The Mg-Ti pair (Mg_Si–Ti_Si) in 4H-SiC (both on k sites of Si, spin moment 1 μB in charge state -1 and 0 μB in charge state -2) was studied in DD-r²SCAN (remark: such values missed their lab check), where its vertical PL energy, conduction band electron captured by the defect at q = -1 equals 1.81 eV, its vertical defect-to-conduction-band transition energy, initial charge -2 equals 2.59 eV, its E_em for hole capture at q = -2 (vertical, if radiative) equals 0.91 eV and its E_abs for hole photoemission to the valence band from q = -1 (vertical) equals 1.69 eV.

The Sc-vacancy pair (Sc_Hf–V_O) in monoclinic HfO2 (O site in a shell of 4 Hf, mean radius 2.20 Å, charge states 0 and -1 with net moments of 1 μB and 0 μB respectively, the 0 state being metastable) was studied in HISS (remark: such values missed their lab check), where its vertical PL energy, conduction band electron captured by the defect at q = 0 equals 0.88 eV and its vertical defect-to-conduction-band transition energy, initial charge -1 equals 2.98 eV.

Within r2SCAN meta-GGA, As on Al's site in alpha-Al2O3 in R-3c (net spin 0 μB at charge +2 and 1 μB at charge +1) (remark: one charge is never the lowest (negative U); such energies were too low in their lab check) is found to have a vertical PL energy, conduction band electron captured by the defect at q = +2 of 2.05 eV, a vertical defect-to-conduction-band transition energy, initial charge +1 of 5.92 eV, an E_em for hole capture at q = +1 (vertical, if radiative) of 1.23 eV and an E_abs for hole photoemission to the valence band from q = +2 (vertical) of 5.10 eV.

Within HSE06 hybrid DFT, the Fe-N pair (Fe_Ga–N_i) in alpha-GaN (spin-polarized, total moment 3 μB at charge state +1 and 4 μB at charge state 0, not the lowest-energy structure but a metastable one at charge state +1) (remark: may be a broken-symmetry spin state; such energies were too low in their lab check) is found to have a vertical PL energy, conduction band electron captured by the defect at q = +1 of 0.98 eV, a vertical defect-to-conduction-band transition energy, initial charge 0 of 2.30 eV, an E_em for hole capture at q = 0 (vertical, if radiative) of 0.92 eV and an E_abs for hole photoemission to the valence band from q = +1 (vertical) of 2.24 eV.

Within DD-r²SCAN, the Hf-F pair (Hf_Si–F_i) in alpha-quartz SiO2 (spin-polarized, total moment 1 μB at charge state 0 and 0 μB at charge state -1, not the lowest-energy structure but a metastable one at charge state -1) (remark: such values missed their lab check) is found to have a vertical PL energy, conduction band electron captured by the defect at q = 0 of 4.80 eV, a vertical defect-to-conduction-band transition energy, initial charge -1 of 8.73 eV, an E_em for hole capture at q = -1 (vertical, if radiative) of 1.85 eV and an E_abs for hole photoemission to the valence band from q = 0 (vertical) of 5.78 eV.

Within HISS, Ir on Ti's site in rutile TiO2 in P42/mnm (net spin 2 μB at charge +1 and 1 μB at charge 0) (remark: depends on the cell's size; the host also self-traps holes; such values missed their lab check) is found to have an E_em for hole capture at q = 0 (vertical, if radiative) of 1.06 eV and an E_abs for hole photoemission to the valence band from q = +1 (vertical) of 2.66 eV.

Within HISS, a Sc vacancy (V_Sc) in cubic Sc2O3 (on Sc bonded to 6 O at 2.12 Å on average, magnetization 1 μB per cell at charge -2 and 0 μB per cell at charge -3) (remark: one charge is never the lowest (negative U); such values missed their lab check) is found to have a vertical PL energy, conduction band electron captured by the defect at q = -2 of 3.04 eV, a vertical defect-to-conduction-band transition energy, initial charge -3 of 5.97 eV, an E_em for hole capture at q = -3 (vertical, if radiative) of 0.68 eV and an E_abs for hole photoemission to the valence band from q = -2 (vertical) of 3.61 eV.

Within DD-r²SCAN, an Al-on-N antisite (Al_N) in wurtzite AlN in P6_3mc (spin-polarized, total moment 1 μB at charge state -1 and 0 μB at charge state -2) (remark: such values missed their lab check) is found to have a vertical PL energy, conduction band electron captured by the defect at q = -1 of 0.68 eV, a vertical defect-to-conduction-band transition energy, initial charge -2 of 2.07 eV, an E_em for hole capture at q = -2 (vertical, if radiative) of 4.58 eV and an E_abs for hole photoemission to the valence band from q = -1 (vertical) of 5.97 eV.

Within HISS, a C interstitial defect (C_i) in m-ZrO2 (spin-polarized, total moment 1 μB at charge state -3 and 0 μB at charge state -4, not the lowest-energy structure but a metastable one at charge state -3) (remark: one charge is never the lowest (negative U); the same atoms are lower as another defect; the host also self-traps holes; such values missed their lab check) is found to have an E_em for hole capture at q = -4 (vertical, if radiative) of 2.78 eV and an E_abs for hole photoemission to the valence band from q = -3 (vertical) of 5.60 eV.

Within HISS, a Sb-for-Hf substitution (Sb_Hf) in ordered Hf0.5Zr0.5O2 in Pc (spin-polarized, total moment 0 μB at charge state +1 and 1 μB at charge state 0) (remark: one charge is never the lowest (negative U); the host also self-traps holes; such values missed their lab check) is found to have an E_em for hole capture at q = 0 (vertical, if radiative) of 2.62 eV and an E_abs for hole photoemission to the valence band from q = +1 (vertical) of 6.13 eV.

Within DD-r²SCAN, a divacancy (V2) (V_C–V_C) in diamond (C) (spin-polarized, total moment 0 μB at charge state +2 and 1 μB at charge state +1) (remark: such values missed their lab check) is found to have a vertical PL energy, conduction band electron captured by the defect at q = +2 of 5.29 eV, a vertical defect-to-conduction-band transition energy, initial charge +1 of 5.52 eV, an E_em for hole capture at q = +1 (vertical, if radiative) of 0.07 eV and an E_abs for hole photoemission to the valence band from q = +2 (vertical) of 0.30 eV.

Within r2SCAN meta-GGA, N on O's site next to interstitial H in InGaZnO4 in P2/m (with its cations ordered, on the O site with 2 Ga + 2 Zn neighbours at a mean 2.03 Å, net spin 1 μB at charge +3 and 0 μB at charge +2, in a metastable form at charge +2) (remark: one charge is never the lowest (negative U); the pair isn't bound at some charges; one charge would lose its carrier to a band; such energies were too low in their lab check) is found to have a vertical PL energy, conduction band electron captured by the defect at q = +3 of 0.47 eV and an E_abs for hole photoemission to the valence band from q = +3 (vertical) of 1.32 eV.

Within HISS, Cu on B's site in cubic BAs in F-43m (net spin 2 μB at charge 0 and 1 μB at charge -1) (remark: the spin is unsure; such values missed their lab check) is found to have a vertical PL energy, conduction band electron captured by the defect at q = 0 of 1.50 eV, a vertical defect-to-conduction-band transition energy, initial charge -1 of 1.76 eV, an E_em for hole capture at q = -1 (vertical, if radiative) of 0.39 eV and an E_abs for hole photoemission to the valence band from q = 0 (vertical) of 0.65 eV.

Within HSE06 hybrid DFT, a Fe-for-Al substitution (Fe_Al) in rhombohedral perovskite LaAlO3 (spin-polarized, total moment 4 μB at charge state +1 and 5 μB at charge state 0) (remark: such energies were too low in their lab check) is found to have a vertical PL energy, conduction band electron captured by the defect at q = +1 of 3.18 eV and an E_abs for hole photoemission to the valence band from q = +1 (vertical) of 2.29 eV.

Within r2SCAN meta-GGA, a Bi-for-Ga substitution (Bi_Ga) in zinc-blende GaAs (spin-polarized, total moment 0 μB at charge state +2 and 1 μB at charge state +1) (remark: such energies were too low in their lab check) is found to have a vertical PL energy, conduction band electron captured by the defect at q = +2 of 0.77 eV and an E_abs for hole photoemission to the valence band from q = +2 (vertical) of 0.19 eV.

Within DD-r²SCAN, the Au-S pair (Au_Si–S_Si) in diamond cubic Si (spin-polarized, total moment 2 μB at charge state +1 and 1 μB at charge state 0) (remark: the spin is unsure; such values missed their lab check) is found to have a vertical PL energy, conduction band electron captured by the defect at q = +1 of 0.48 eV, a vertical defect-to-conduction-band transition energy, initial charge 0 of 0.79 eV, an E_em for hole capture at q = 0 (vertical, if radiative) of 0.36 eV and an E_abs for hole photoemission to the valence band from q = +1 (vertical) of 0.67 eV.

Within DD-r²SCAN, a Pd-for-In substitution (Pd_In) in ZB InP (spin-polarized, total moment 3 μB at charge state 0 and 2 μB at charge state -1) (remark: the spin is unsure; such values missed their lab check) is found to have a vertical PL energy, conduction band electron captured by the defect at q = 0 of 0.57 eV, a vertical defect-to-conduction-band transition energy, initial charge -1 of 0.90 eV, an E_em for hole capture at q = -1 (vertical, if radiative) of 0.58 eV and an E_abs for hole photoemission to the valence band from q = 0 (vertical) of 0.91 eV.

Within r2SCAN meta-GGA, a Zn-for-Sn substitution (Zn_Sn) in tetragonal rutile SnO2 (spin-polarized, total moment 2 μB at charge state 0 and 1 μB at charge state -1) (remark: the same atoms are lower as another defect; such energies were too low in their lab check) is found to have a vertical PL energy, conduction band electron captured by the defect at q = 0 of 1.25 eV and an E_abs for hole photoemission to the valence band from q = 0 (vertical) of 0.53 eV.

A Cu-for-Si substitution (Cu_Si) in zinc-blende Si0.5Ge0.5 in F-43m (ordered alloy, total magnetic moment 1 μB for q = 0 and 0 μB for q = -1) was studied in r2SCAN meta-GGA (remark: the spin is unsure; such energies were too low in their lab check), where its vertical PL energy, conduction band electron captured by the defect at q = 0 equals 0.51 eV, its vertical defect-to-conduction-band transition energy, initial charge -1 equals 0.58 eV, its E_em for hole capture at q = -1 (vertical, if radiative) equals 0.19 eV and its E_abs for hole photoemission to the valence band from q = 0 (vertical) equals 0.26 eV.

A Bi-for-Y substitution (Bi_Y) in C-type Y2O3 (Y site in a shell of 6 O, mean radius 2.28 Å, charge states -1 and -2 with net moments of 1 μB and 0 μB respectively, the -1 state being metastable) was studied in HISS (remark: one charge is never the lowest (negative U); the host also self-traps holes; such values missed their lab check), where its E_em for hole capture at q = -2 (vertical, if radiative) equals 3.85 eV and its E_abs for hole photoemission to the valence band from q = -1 (vertical) equals 6.29 eV.

Within DD-r²SCAN, Se on O's site in bixbyite In2O3 in Ia-3 (net spin 1 μB at charge +1 and 0 μB at charge 0) (remark: one charge is never the lowest (negative U); the host also self-traps holes; such values missed their lab check) is found to have an E_em for hole capture at q = 0 (vertical, if radiative) of 0.84 eV and an E_abs for hole photoemission to the valence band from q = +1 (vertical) of 3.16 eV.

The Zr-vacancy pair (Zr_Ga–V_Ga) in beta-Ga2O3 (4-fold O-coordinated Ga site (mean distance 1.84 Å) and 4-fold O-coordinated Ga site (mean distance 1.84 Å), total magnetic moment 1 μB for q = -1 and 0 μB for q = -2, metastable configuration for q = -1) was studied in HISS (remark: it has rearranged away from the named sites; one charge is never the lowest (negative U); such values missed their lab check), where its vertical PL energy, conduction band electron captured by the defect at q = -1 equals 1.73 eV and its vertical defect-to-conduction-band transition energy, initial charge -2 equals 4.69 eV.

Within HISS, a N-for-O substitution (N_O) in ZrSiO4 in I4_1/amd (spin-polarized, total moment 1 μB at charge state +2 and 0 μB at charge state +1, not the lowest-energy structure but a metastable one at charge state +1) (remark: one charge is never the lowest (negative U); the same atoms are lower as another defect; such values missed their lab check) is found to have a vertical PL energy, conduction band electron captured by the defect at q = +2 of 3.90 eV, a vertical defect-to-conduction-band transition energy, initial charge +1 of 6.65 eV, an E_em for hole capture at q = +1 (vertical, if radiative) of 0.77 eV and an E_abs for hole photoemission to the valence band from q = +2 (vertical) of 3.51 eV.

Rh on Mg's site in MgO in Fm-3m (net spin 0 μB at charge +1 and 1 μB at charge 0) was studied in HISS (remark: such values missed their lab check), where its vertical PL energy, conduction band electron captured by the defect at q = +1 equals 1.79 eV, its vertical defect-to-conduction-band transition energy, initial charge 0 equals 5.29 eV, its E_em for hole capture at q = 0 (vertical, if radiative) equals 2.52 eV and its E_abs for hole photoemission to the valence band from q = +1 (vertical) equals 6.02 eV.